| crystal | symmetry | case | functional | remark | result |
|---|---|---|---|---|---|
| (110)-oriented Ho3GaS6 surface | Cmc2_1, no. 36 | outermost layer S, subsurface Ho, S and S | r2SCAN | - | surface relaxation Δz of the outer S atoms (relative to the slab center, outward positive) 0.05 Å |
| CaHg2 | P6/mmm | (0001) surface, ending in half a plane of Hg over Ca | r2SCAN | - | directionally averaged tensile surface stress 0.4 N/m |
| (10-2)-oriented Sr2RhF7 surface | P2_1/c, no. 14 | outermost layer F, subsurface 2 F, F and F | r2SCAN | - | surface energy 0.4 J m⁻² |
| MgO (magnesia) | - | Va_O[0] center, rock-salt, q=0 | RPA+ on r2SCAN's orbitals | this method missed its lab check | formation energy with respect to 1/2 O2 in the gas phase 7.47 eV |
| ordered InAs0.5P0.5 | P-4m2, no. 115 | O_P center | r2SCAN+rVV10 with HSE06 band edges | - | number of singly occupied orbitals in the +1 charge state 0.00; number of singly occupied orbitals in the 0 charge state 1 |
| zinc-blende indium(III) phosphide | - | Va_P center | HSE06 | - | metastable (-1/0) charge transition level above the VBM 0.95 eV; metastable (-1/0) charge transition level below the CBM 0.40 eV |
| ordered Hf0.5Zr0.5O2 | Pc, no. 7 | nearest-neighbor La_Zr–Al_Zr pair, ordered alloy phase | HSE06 | shallow levels aren't counted | q_min (most negative stable charge) -2 e |
| paramelaconite (Cu4O3) | - | - | r2SCAN | - | minimum copper–oxygen bond distance d_min 1.83 Å |
| (110)-oriented LaPdAs2 surface | Cmcm, no. 63 | outermost layer La, subsurface As | r2SCAN | - | WF 3.1 eV |
| (11-2)-oriented LaGaTiO5 surface | C2/c, no. 15 | outermost layer O, subsurface O and O | r2SCAN | - | computed surface electronic gap 3.35 eV |
| rutile GeO2 | P42/mnm | As on Ge's site next to a vacancy of Ge | r2SCAN | As_Ge–v_Ge(+1) can rearrange into a lower defect; the host may rearrange around As_Ge–v_Ge(+1); As_Ge–v_Ge can rearrange into a lower defect; v_Ge(0) can rearrange into a lower defect; the host may rearrange around v_Ge(0); v_Ge can rearrange into a lower defect | binding energy Eb ((As_Ge–Va_Ge)[+1] formed from As_Ge[+1] + Va_Ge[0], > 0 is attractive) 0.48 eV |
| (130)-oriented Sr3P4 surface | Fdd2, no. 43 | outermost layer P, subsurface 3 P | r2SCAN+rVV10 | - | surface relaxation Δz of the outer P atoms (relative to the slab center, outward positive) -0.67 Å |